DFT results

compound, symmetry, system, method, electron work function [eV]
orthorhombic Eu2CdAs2, Cmc21, "(010) slab, terminated by Eu over As", r²SCAN+rVV10, 2.6
triclinic ScTi9N9, P-1, "(010) slab, terminated by Ti over TiN", r²SCAN, 3.8
cubic ZnMn2Te4, Fd-3m, "(110) slab, terminated by half a plane of Te over Mn", r²SCAN+rVV10, 5.0
tetragonal TiPt8, I4/mmm, "(100) slab, terminated by 3 Pt over TiPt2", r²SCAN, 5.3